PBE+D3(BJ) gives Hf3Se5S (P31m, no. 157) a Hill shear modulus of 26.75 GPa, a Hill Young's modulus EH of 64.40 GPa, a Γ-point frequency of the computational cell's topmost phonon branch of 289.6 1/cm, a ΔE_mix vs. P-3m1 HfSe2 and P-3m1 HfS2 of 1.193 meV/atom and a Poisson's ratio νH in the Hill approximation of 0.204.

SevenNet-l3i5 (machine-learned potential) gives a neutral W vacancy (site 2 of 2) in W2MoCrN4 (Cm, no. 8) (24-atom cell, from the pure elements) a defect formation enthalpy ΔHf of -0.29 eV.